Calculated properties

Q: What does PBEsol ΔSCF on r²SCAN+rVV10 geometries give for a surface W atom (bonded to 10 W, and to C of the adsorbate; level with the adsorbate-free surface's top heavy atom; one of 2 alike) beside intact adsorbed PhSH on bare W(110) surface (surface coverage 0.88 nm⁻²) (remark: its lab check passed, but had no case like this; at best metastable, as a reacted form is lower)?
A: The W 4f7/2 core-electron binding energy (CEBE) from EF on a scale anchored to one measured line is 31.21 eV and the XPS chemical shift of W 4f7/2 from the substrate component is -0.18 eV.

Task: estimate the HSE06 ΔSCF on r²SCAN+rVV10 geometries result for a W atom (in F5W; bonded to 5 F, and to O of the surface) of reacted WF6 (split into F5W (on O) and F (on Si)) on amorphous SiO2 with 4.1 OH per nm² (coverage 0.69 per nm²) (remark: its lab check passed, but had no case like this; one small patch, and a learned potential made the glass; the surface is metastable, as it has a lower form; its calibration, in a metal, may not carry over; other products may be lower; less sure, as electrons probably drifted into a level that the hole pulls down; functionals disagree widely; less sure for a transition metal in a compound).
Answer: W 4f7/2 core-electron binding energy (CEBE) from the adsorbate-free substrate's vacuum level on a scale anchored to one measured line 45.03 eV